According to DFT-PBEsol, monoclinic GeN4SiZn2 (Pc, monoclinic) (remark: doubtful: it includes the strain energy of another functional's geometry) has an energy of mixing ΔE_mix (reference states: ZnGeN2 and ZnSiN2, both in space group Pna21) of 2.445 meV/atom.